Formula & Space group & Method & Remark & Result \\
\hline
Ga4Sb3As & P-43m & HSE06 with spin–orbit coupling & - & intrinsic σ/τ at 300 K 0.0056 ×10¹⁸ per Ω m s; intrinsic σ/τ at 600 K 0.19 ×10¹⁸ per Ω m s; intrinsic σ/τ at 900 K 0.79 ×10¹⁸ per Ω m s \\
CaSn$_2$O$_3$ & Pnma & r2SCAN with spin–orbit coupling & - & conductivity-to-relaxation-time ratio (undoped, a direction, 900 K) 0.00034 ×10¹⁸ per Ω m s; intrinsic electrical conductivity in the b direction divided by the relaxation time at 900 K 0.00021 ×10¹⁸ per Ω m s; undoped electrical conductivity over relaxation time along the c axis at 900 K 0.00012 ×10¹⁸ per Ω m s \\
CdGa$_2$SnAs$_4$ & I-42m & HSE06 with spin–orbit coupling & - & conductivity-to-relaxation-time ratio (undoped, a direction, 300 K) 9.8e-06 ×10¹⁸ per Ω m s; conductivity-to-relaxation-time ratio (undoped, a direction, 600 K) 0.0090 ×10¹⁸ per Ω m s; conductivity-to-relaxation-time ratio (undoped, a direction, 900 K) 0.11 ×10¹⁸ per Ω m s; undoped electrical conductivity over relaxation time along the c axis at 300 K 7.9e-06 ×10¹⁸ per Ω m s; undoped electrical conductivity over relaxation time along the c axis at 600 K 0.0076 ×10¹⁸ per Ω m s; undoped electrical conductivity over relaxation time along the c axis at 900 K 0.097 ×10¹⁸ per Ω m s \\
InI & Cmcm & HSE06 with spin–orbit coupling & - & conductivity-to-relaxation-time ratio (undoped, a direction, 900 K) 0.0011 ×10¹⁸ per Ω m s; intrinsic electrical conductivity in the b direction divided by the relaxation time at 900 K 0.00059 ×10¹⁸ per Ω m s; undoped electrical conductivity over relaxation time along the c axis at 900 K 0.0022 ×10¹⁸ per Ω m s \\
MgZn$_2$As$_2$ & P-3m1 & r2SCAN with spin–orbit coupling & The undoped crystal's own electrons and holes change the coefficient by 10 μV/K or more up to 10¹⁹ per cm³ at 600 K and up to 10²⁰ at 900 K, and the second set's often at heavier doping and lower temperature too. Those values, of which some even have their sign reversed, hang on the gap, and on giving electrons and holes the same relaxation time. r2SCAN usually makes a gap too narrow. HSE06 gives these bands a gap of 0.58 eV & conductivity-to-relaxation-time ratio (undoped, a direction, 300 K) 0.0012 ×10¹⁸ per Ω m s; conductivity-to-relaxation-time ratio (undoped, a direction, 600 K) 0.17 ×10¹⁸ per Ω m s; conductivity-to-relaxation-time ratio (undoped, a direction, 900 K) 1.2 ×10¹⁸ per Ω m s; undoped electrical conductivity over relaxation time along the c axis at 300 K 0.0012 ×10¹⁸ per Ω m s; undoped electrical conductivity over relaxation time along the c axis at 600 K 0.18 ×10¹⁸ per Ω m s; undoped electrical conductivity over relaxation time along the c axis at 900 K 1.2 ×10¹⁸ per Ω m s \\
Ba$_3$Ag$_2$Te$_4$ & C2/m & HSE06 with spin–orbit coupling & - & ratio of electrical conductivity to relaxation time along the highest-conductivity axis at 900 K without doping 0.00013 ×10¹⁸ per Ω m s; undoped σ/τ along the second-best conducting axis at 900 K 7.1e-05 ×10¹⁸ per Ω m s; undoped electrical conductivity over relaxation time along the third principal axis at 900 K 3.4e-05 ×10¹⁸ per Ω m s \\
WMo$_2$Te$_2$Se$_4$ & P3m1 & r2SCAN with spin–orbit coupling & The undoped crystal's own electrons and holes change the coefficient by 10 μV/K or more up to 10¹⁹ per cm³ at 600 K and up to 10²⁰ at 900 K, and the second set's often at heavier doping and lower temperature too. Those values, of which some even have their sign reversed, hang on the gap, and on giving electrons and holes the same relaxation time. r2SCAN usually makes a gap too narrow. HSE06 gives these bands a gap of 0.69 eV & conductivity-to-relaxation-time ratio (undoped, a direction, 300 K) 0.00010 ×10¹⁸ per Ω m s; conductivity-to-relaxation-time ratio (undoped, a direction, 600 K) 0.055 ×10¹⁸ per Ω m s; conductivity-to-relaxation-time ratio (undoped, a direction, 900 K) 0.52 ×10¹⁸ per Ω m s \\
TiP-type HfAs & - & HSE06 with spin–orbit coupling & - & conductivity-to-relaxation-time ratio (undoped, a direction, 300 K) 170 ×10¹⁸ per Ω m s; conductivity-to-relaxation-time ratio (undoped, a direction, 600 K) 180 ×10¹⁸ per Ω m s; conductivity-to-relaxation-time ratio (undoped, a direction, 900 K) 190 ×10¹⁸ per Ω m s; undoped electrical conductivity over relaxation time along the c axis at 300 K 84 ×10¹⁸ per Ω m s; undoped electrical conductivity over relaxation time along the c axis at 600 K 86 ×10¹⁸ per Ω m s; undoped electrical conductivity over relaxation time along the c axis at 900 K 91 ×10¹⁸ per Ω m s \\
LaTiO$_2$N & I2$_1$2$_1$2$_1$ & r2SCAN with spin–orbit coupling & - & intrinsic σ/τ at 900 K 0.00088 ×10¹⁸ per Ω m s \\
CoSbP & P2$_1$/c & r2SCAN with spin–orbit coupling & The undoped crystal's own electrons and holes change the coefficient by 10 μV/K or more up to 10¹⁸ per cm³ at 300 K, up to 10¹⁹ at 600 K and up to 10²⁰ at 900 K, and the second set's often at heavier doping and lower temperature too. Those values hang on the gap, and on giving electrons and holes the same relaxation time. r2SCAN usually makes a gap too narrow. HSE06 gives these bands a gap of 0.28 eV & intrinsic σ/τ at 300 K 0.058 ×10¹⁸ per Ω m s; intrinsic σ/τ at 600 K 1.2 ×10¹⁸ per Ω m s; intrinsic σ/τ at 900 K 4.4 ×10¹⁸ per Ω m s \\
VRuAs & F-43m & HSE06 with spin–orbit coupling & - & intrinsic σ/τ at 600 K 0.00070 ×10¹⁸ per Ω m s; intrinsic σ/τ at 900 K 0.044 ×10¹⁸ per Ω m s \\
LaAgSnTe$_3$ & P2$_1$/m & HSE06 with spin–orbit coupling & - & intrinsic σ/τ at 600 K 0.00012 ×10¹⁸ per Ω m s; intrinsic σ/τ at 900 K 0.0073 ×10¹⁸ per Ω m s \\